DFT (PBEsol) predicts that tetragonal Al₂Ni₂PtRu (P4mm, tetragonal) has a bulk elastic modulus of 211 GPa.